formula	case	method	remark	result
GaAs (F-43m) with Ge on 6.25% of the As sites (1.4×10²¹ cm⁻³)	periodic array of neutral dopants, at the undoped r2SCAN lattice, no spin-orbit coupling	LAK on r2SCAN geometries	not checked against measurements	number of mobile holes per impurity atom 1
GaAs (F-43m) with Ge replacing 1.56% of the As atoms (3.4×10²⁰ cm⁻³)	periodically repeated neutral dopants, lattice constants fixed at the undoped r2SCAN values, no SOC	r2SCAN meta-GGA	not checked against measurements	number of mobile holes per impurity atom 1
2H-WS2 (P63/mmc) with As on 6.25% of the S sites (2.3×10²¹ cm⁻³)	bulk layered crystal, periodic array of neutral dopants, at the undoped r2SCAN+rVV10 lattice, no spin-orbit coupling	LAK on r2SCAN+rVV10 geometries	not checked against measurements	number of mobile holes per impurity atom 1
Ta-substituted 2H-MoS2 (P63/mmc, 4.17% of Mo replaced, N_Ta = 7.7×10²⁰ cm⁻³)	layered crystal in bulk form, neutral dopant superlattice, r2SCAN+rVV10 cell parameters of the undoped host, SOC excluded	LAK on r2SCAN+rVV10 geometries	not checked against measurements	number of mobile holes per impurity atom 1
GaAs (F-43m) with Be replacing 1.56% of the Ga atoms (3.4×10²⁰ cm⁻³)	periodically repeated neutral dopants, lattice constants fixed at the undoped r2SCAN values, no SOC	LAK on r2SCAN geometries	not checked against measurements	number of mobile holes per impurity atom 1
4H-SiC:B (P63mc, [B] = 1.0×10²¹ cm⁻³, 2.08% of Si sites)	neutral dopant in a periodic supercell, hexagonal site with 4 C neighbors, undoped r2SCAN lattice parameters, 3m site symmetry, without SOC	TASK on r2SCAN geometries	not checked against measurements; another form is close in energy, and other methods may prefer it	number of mobile holes per impurity atom 1
1.85 at.% B-substituted Ge (Fd-3m, impurity density 8.1×10²⁰ cm⁻³)	neutral dopants in a periodic supercell, undoped r2SCAN lattice parameters, without SOC, CBM taken at L	TASK on r2SCAN geometries	not checked against measurements	number of mobile holes per impurity atom 1
F-43m phase of SiGe with B-for-Si substitution at 6.25% of the Si positions (doping level 1.5×10²¹ cm⁻³)	non-SOC calculation, ordered alloy host at its undoped r2SCAN lattice constants, periodic neutral impurity array	LAK on r2SCAN geometries	not checked against measurements	number of mobile holes per impurity atom 1
As-substituted 2H-MoSe2 (P63/mmc, 1% of Se replaced, N_As = 3.2×10²⁰ cm⁻³)	layered crystal in bulk form, neutral dopant superlattice, r2SCAN+rVV10 cell parameters of the undoped host, SOC excluded	LAK on r2SCAN+rVV10 geometries	not checked against measurements	number of mobile holes per impurity atom 1
B-doped Si3Ge (P-4m2, 1.5×10²¹ cm⁻³, 4.17% of Si sites substituted)	ordered alloy, periodic array of neutral dopants, site beside 4 Si, at the undoped r2SCAN lattice, site symmetry -42m, no spin-orbit coupling	LAK on r2SCAN geometries	not checked against measurements; another form is close in energy, and other methods may prefer it	number of mobile holes per impurity atom 1
SiGe (F-43m) with Ga replacing 1.56% of the Si atoms (3.7×10²⁰ cm⁻³)	non-SOC calculation, ordered alloy host at its undoped r2SCAN lattice constants, periodic neutral impurity array	r2SCAN meta-GGA	not checked against measurements	number of mobile holes per impurity atom 1
Si3Ge (P-4m2) doped with gallium to 7.5×10²⁰ cm⁻³ (2.08% of the silicon sites)	ordered alloy, periodic array of neutral dopants, site beside 2 Si and 2 Ge, at the undoped r2SCAN lattice, site symmetry mm2, no spin-orbit coupling	LAK on r2SCAN geometries	not checked against measurements; another form is close in energy, and other methods may prefer it	number of mobile holes per impurity atom 1
3C-SiC (F-43m) with Ga on 1.56% of the Si sites (7.6×10²⁰ cm⁻³)	periodic array of neutral dopants, at the undoped r2SCAN lattice, no spin-orbit coupling	TASK on r2SCAN geometries	not checked against measurements; one dopant per cell can't show mixed charge states	number of mobile holes per impurity atom 1
3C-SiC (F-43m) with Ga on 3.7% of the Si sites (1.8×10²¹ cm⁻³)	periodic array of neutral dopants, at the undoped r2SCAN lattice, no spin-orbit coupling	r2SCAN meta-GGA	not checked against measurements	number of mobile holes per impurity atom 1
Si (Fd-3m) with B on 0.781% of the Si sites (3.9×10²⁰ cm⁻³)	periodic array of neutral dopants, at the undoped r2SCAN lattice, no spin-orbit coupling	TASK on r2SCAN geometries	not checked against measurements	number of mobile holes per impurity atom 1
InP (F-43m) with Ge replacing 3.12% of the P atoms (6.1×10²⁰ cm⁻³)	neutral dopant repeated periodically, cell clamped at the dopant-free r2SCAN+rVV10 lattice, SO coupling ignored	HSE06 on r2SCAN geometries	not checked against measurements	number of mobile holes per impurity atom 1; computed band gap of the pristine host 1.397 eV